First-principles data

Crystal  Space group  System  Functional  Remark  Result
C₁₂H₁₂Cl₄N₂Pd  P-1, #2  -  GGA-PBEsol  doubtful  hole mass (harmonic mean over directions) 2.564 m_e
TiHfN₂O  I4mm, #107  -  r²SCAN  doubtful  hole mass (harmonic mean over directions) 0.554 m_e
C11H17NO3  P1  -  r2SCAN+D3(BJ)  doubtful  hole mass (harmonic mean over directions) 4.774 m_e
N (elemental nitrogen)  Immm, #71  at 1.5 GPa  r2SCAN+D3(BJ)  doubtful: two programs disagree under rev-vdW-DF2  hole mass (harmonic mean over directions) 4.054 m_e
thiourea (thiocarbamide)  Pnma, #62  at 4 GPa  r2SCAN+D3(BJ)  doubtful  hole mass (harmonic mean over directions) 1.039 m_e
Zn₂OCl₂  Fddd, #70  ε_[001] = +1.5%, uniaxial  GGA-PBEsol  doubtful  hole mass (harmonic mean over directions) 1.236 m_e
C6HF5O  Cc  -  r2SCAN+D3(BJ)  doubtful  hole mass (harmonic mean over directions) 6.719 m_e
SrIn₂O₄ (strontium indium oxide)  I4/mmm, #139  -  rev-vdW-DF2  -  hole mass (harmonic mean over directions) 1.654 m_e; shear modulus (Hill average) 51.53 GPa; Young's modulus (Hill average) 135.0 GPa; elastic constant C11 204.2 GPa; elastic constant C12 41.04 GPa